r²SCAN predicts that LuCaLi2F8 (No. 82) has an average partial charge on lithium by Bader partitioning of 0.92 e, an average partial charge on calcium by Bader partitioning of 1.70 e, an average partial charge on lutetium by Bader partitioning of 2.45 e and an average partial charge on fluorine by Bader partitioning of -0.75 e.